According to DFT-PBEsol, Pb5Se7 (C2/m) has a formation energy of -0.27 eV/atom.